Crystal; Symmetry; Case; Functional; Remark; Result
Ru48Al12O40 as a non-crystalline solid; -; prepared by the melt-quenching technique; r2SCAN on PBEsol geometries; "its elements have begun to separate, so it may depend on the cell's size; a learned potential made the glass"; density of states at the Fermi level 0.55 states/(eV atom)
amorphous InGaZnO4 with 6.9 OH per nm²; -; band of the antisymmetric C-H stretch of CH3 bonded to Al (4 modes per cell) at the reacting site after the step O-H* + AlMe3 → O-AlMe2* + CH4, 1.2 nm² cell; rev-vdW-DF2; "not checked against measurements; one small patch, and a learned potential made the glass; the product may have lower forms"; out-of-plane IR intensity per cell 20 km/mol
Y3Al5O12 garnet; -; Cu substitutional on Y (Cu_Y); G₀W₀@r2SCAN + r2SCAN relaxation energies; "less sure for a partly filled d or f shell; the host's gap may be too narrow; a doubtful quasiparticle; not converged with the cell's size; not checked against measurements"; (0/−1) thermodynamic transition level above the valence band edge 1.77 eV
In-Ga-Zn oxide (amorphous, 2:3:1 metal atomic ratio); -; "In atom (with a share of the trapped electrons; neighbours O at 2.16, 2.21, 2.22, 2.30 and 2.38 Å; nearest metal Ga at 2.72 Å; 2.41 Å from the defect) at an O vacancy (charge 0; the missing O was bonded to 2 In and 1 Ga; nearest metals Ga at 1.5 Å, In at 2.4 Å, In at 2.5 Å, Zn at 2.9 Å and Ga at 2.9 Å)"; LAK ΔSCF on r2SCAN geometries; "not checked against measurements; a learned potential made the glass"; In 3d core-level shift (CLS) from the mean In binding energy in the pristine film -0.73 eV
hexagonal La2O3; P-3m1; N on O's site next to Zr on La's site, charge +3, spin 1/2, on the O site with 4 La at a mean 2.39 Å, about C1 symmetry, nucleus: Zr with 5 O at 2.08 to 2.17 Å and 1 N at 2.25 Å, part of the defect, 2.25 Å from the atom with the most spin; HSE06; "the isotropic part is numerically unsure by about 3 MHz; the isotropic part lacks core polarization"; a_iso(⁹¹Zr) 4.20 MHz
La-doped antipolar orthorhombic Pbca ZrO2 with 6.25% La on the cation sites and 1.56% charge-compensating O vacancies on the O sites; -; ε_xx = ε_yy = -3% referred to the polar phase's (001) plane, this phase's own lowest-energy orientation, one SQS realization, Zr30La2O63; HSE06 on r2SCAN+rVV10 geometries; not checked against measurements; energy difference from the polar Pca2_1 film, E − E_film(Pca2_1) -62.6 meV per formula unit
amorphous In-Ga-O with In:Ga = 1:2; -; O atom (bonded to 3 Ga at 1.80 to 2.22 Å), melt-quench model no. 3, without defects; r2SCAN; "such values missed their lab check; a learned potential made the glass"; "C_Q(¹⁷O) 5.03 MHz; quadrupolar asymmetry 0.65"
alpha-aluminum(III) oxide; -; defect pair of a Si substitutional on Al and a La substitutional on Al (Si_Al–La_Al), charge +1, atom: O with 1 Si at 1.84 Å, 2 Al at 1.85 to 1.92 Å and 1 La at 2.52 Å, 1.8 Å from the defect; r2SCAN ΔSCF; such values missed their lab check; "binding-energy shift of the O 1s photoemission peak from its position in the defect-free material 0.30 eV; initial-state contribution to the O 1s core-level shift relative to the perfect crystal 0.51 eV; final-state relaxation contribution to the O 1s BE shift from the perfect-lattice value -0.21 eV"